Simulation summary

amorphous SiO2 with 4.1 OH per nm², H2 adsorbed on a full inhibitor layer of (dimethylamino)trimethylsilane (bound by SiMe3(NMe2) + H* → SiC3H9* + C2H7N; 2.8 per nm²), 1.45 nm² cell; HSE06-D3(BJ)//r²SCAN+rVV10 (remark: r2SCAN+rVV10 missed its lab check on layers' densities and losses; one patch of a glass that a learned potential made; the slab has a lower form); non-dissociative adsorption energy (negative if bound): -0.05 eV